{"compound": "LuNi₄P₂", "space_group": "P4₂/mnm, #136", "system": "geometry optimized at the r²SCAN level", "method": "PBEsol + Boltzmann transport with a constant relaxation time", "remark": "the same calculation in r2SCAN missed its lab check on Hall coefficients for a constant mean free path", "low-field ordinary Hall constant at 295 K for a field applied along the a direction (positive if hole-like) [×10⁻¹⁰ m³/C]": 4.07, "low-field ordinary Hall coefficient RH at 295 K for B ∥ c [×10⁻¹⁰ m³/C]": 8.59, "ordinary RH at 295 K (low-field limit, directional average, negative if electron-like) [×10⁻¹⁰ m³/C]": 5.58}
{"compound": "the reaction NiO(dmap)* → Ni(dmap)* + O* on Ni(111)", "system": "dmap: 1-dimethylamino-2-propoxide", "method": "rev-vdW-DF2", "nickel-oxygen distance in the activated complex (bond being broken) [Å]": 2.39, "magnitude of the TS imaginary frequency with the slab atoms held fixed [cm⁻¹]": 75, "total net Bader charge of the adsorbed species in the TS geometry [e]": -0.77, "ΔE_ZPE‡ for the forward reaction [eV]": -0.02}
{"compound": "Si(100)-(2×1), with one OH and one H on each dimer, and every OH on the same side of the row", "system": "surface Si atom (bonded to O and 2 Si, and to C of the adsorbate; 1.4 Å below the adsorbate-free surface's top heavy atom) beside reacted 3-hexyne (inserted into a surface Si-Si bond), coverage 0.85 per nm²", "method": "r2SCAN+rVV10", "remark": "other products may be lower", "Si-O bond distance [Å]": 1.67, "smallest bond length d(Si–Si) [Å]": 2.36, "d_max(Si–Si) [Å]": 2.37, "Si–C bond length to the adsorbate [Å]": 1.90}
{"compound": "PO* → O* + P* on Ir(211)", "method": "r2SCAN+rVV10//rev-vdW-DF2", "remark": "not checked against measurements", "reaction energy for separately adsorbed reactants and products [eV]": -0.39}
{"compound": "gas-phase reaction GeMe3I → GeMe2I + Me", "method": "a collision-limit estimate on PBE0-D3(BJ)", "remark": "not checked against measurements", "log10 of the upper-bound first-order rate constant (s⁻¹) in the high-pressure limit at 200 °C": -16.1, "log10 of the upper-bound first-order rate constant (s⁻¹) in the high-pressure limit at 300 °C": -10.0, "log10 of the upper-bound first-order rate constant (s⁻¹) in the high-pressure limit at 400 °C": -5.8}
{"compound": "bcc Mo(110)/C49 HfSi₂(001) interface", "system": "written bottom/top, 12:3 surface unit cells matched, mismatch strain up to 2.9%, each crystal twisted by 17° from the previous one (close-packed rows)", "method": "DFT (r2SCAN)", "remark": "an idealized interface", "interlayer spacing between the lower Mo and the upper HfSi₂ [Å]": 2.18, "minimum Mo-Si interatomic distance, lower Mo to upper HfSi₂ [Å]": 2.47, "minimum Mo-Hf interatomic distance, lower Mo to upper HfSi₂ [Å]": 2.75}
{"compound": "hexagonal wurtzite GaN(0001) slab between the Zr-terminated (111) surfaces of two ZrN electrodes shorted together", "system": "8 cation monolayers, single-domain state, abrupt contacts to rs-ZrN strained onto the film", "method": "LDA on r2SCAN+rVV10 geometries", "remark": "the same calculation in r2SCAN+rVV10 missed its lab check; carriers spilled into the film in r2SCAN+rVV10, so barriers and fields reflect a pinned band edge, not the interface; includes any change in the interface's bonding", "ΔφBn on switching P from pointing toward the electrode to pointing away from it [eV]": -1.49}
{"compound": "gas-phase silyl group transfer between SiH(CH₃)₃ and Si₂H₆ producing CH₃Si(CH₃)₂SiH₃ and SiH₄", "method": "CCSD(T)//ωB97X-D3(BJ)", "remark": "not checked against measurements", "molar reaction enthalpy ΔrH at T = 298 K [kJ/mol]": 2.6}
{"compound": "gaseous SnBr2", "system": "name: tin dibromide", "method": "B2GP-PLYP-D3(BJ)//ωB97X-D3(BJ)", "remark": "not checked against measurements", "vertical IE [eV]": 9.65, "adiabatic ionisation energy [eV]": 9.49, "vertical first electron affinity [eV]": 1.43, "adiabatic electron affinity [eV]": 1.68, "VDE (anion) [eV]": 1.78}
{"compound": "Al(EtCp)Cl2 adsorbed on Al/Ir-terminated IrAl(110)", "method": "r2SCAN+rVV10//rev-vdW-DF2", "remark": "the same calculation in rev-vdW-DF2 missed its lab check on binding energies", "ΔG of adsorption at 200 °C and a pressure of 10 Pa, harmonic adsorbate model [eV]": -2.11, "ΔG of adsorption at 300 °C and a pressure of 10 Pa, harmonic adsorbate model [eV]": -1.79, "ΔG of adsorption at 400 °C and a pressure of 10 Pa, harmonic adsorbate model [eV]": -1.48}
{"compound": "extra Cu atom in fluorosilicate glass (SiOF) with 7% F", "system": "most stable site in each amorphous cell, cell-averaged", "method": "r2SCAN+rVV10 on r2SCAN geometries", "remark": "not checked against measurements; the glass is a bond-switching model", "(2+/+) defect level above the top of the valence band [eV]": 0.19, "(+/−) defect level above the top of the valence band [eV]": 4.54}
{"compound": "bare α-quartz SiO2(0001), closed by siloxane bridges", "system": "band of the rock of CH3 bonded to C (mixed with the C-C stretch of CH3 bonded to C; N-C stretch of CH2 bonded to C and N; the 3rd highest in wavenumber of 4 such; 3 modes per cell) at the reacting site after the step Hf(NEtMe)4 → Hf(NEtMe)3* + NEtMe*, 1.4 nm² cell", "method": "r2SCAN+rVV10", "remark": "such values missed their lab check in r2SCAN+rVV10; the product may have lower forms", "lower end of the band's harmonic frequency range [cm⁻¹]": 882, "ν̃_harm of the band's highest-wavenumber component [cm⁻¹]": 893}
{"compound": "otherwise clean Si(001)-2×1 in which one C atom sits in the nearest like top site that has no bond to the site", "system": "reaction SiH2* → SiH* + H* (decomposition of an adsorbed fragment; the group's H moves to a surface Si atom that is bonded to its site) bridging neighbouring atoms of two dimers in one row (Si and Si), surface supercell of 2.36 nm²", "method": "transition-state theory on r2SCAN+rVV10", "remark": "this method missed its lab check on barriers; a state with two lone dangling bonds may have a lower, spin-polarized form", "log10 k (k in s⁻¹) at 400 °C": 6.3, "log10 k (k in s⁻¹) at 600 °C": 7.8, "log10 k (k in s⁻¹) at 800 °C": 8.8, "log10 k (k in s⁻¹) at 1000 °C": 9.5}
{"compound": "oxygen vacancy defect in an amorphous HfO₂ capacitor with top and bottom TaN(001) electrodes and 4.8 more oxygen atoms per nm²", "system": "in a-HfO₂, 8.1 Å from the outermost atomic plane of the electrode at interface 2, coordinated by 3 Hf, 8.0×10¹³ cm⁻²", "method": "hybrid DFT (HSE06)", "remark": "one site in one model; only metastable here; includes a wider rearrangement of the stack; not checked against measurements", "defect formation energy, EF set by the metal electrode, μ from the total energy of the O₂ molecule [eV]": 5.68, "gettering energy of this site's O at pre-existing N vacancies in the electrode (negative = favorable) [eV]": 4.14, "interface segregation energy of O from this site, nearer interface (negative if favourable) [eV]": 3.15}
{"compound": "La-doped, O-deficient anatase TiO₂ (2 La_Ti + 1 V_O in 12 f.u.)", "system": "lowest in energy of the arrangements tried, cell shape and volume relaxed, space group P1, parent anatase cell axes with a ≤ b", "method": "DFT (LDA)", "remark": "the same calculation in PBEsol on the r2SCAN+rVV10 structure missed its lab check; the anatase cell is partly reconstructed", "ε∞,aa": 5.70, "high-frequency dielectric constant along b": 5.81, "clamped-ion dielectric constant in the c direction": 5.47}
{"compound": "gaseous Hf(CH2SiMe3)Cl3", "system": "name: trichloro(trimethylsilylmethyl)hafnium", "method": "ωB97M-V without VV10//ωB97X-D3(BJ)", "permanent dipole moment [D]": 1.90}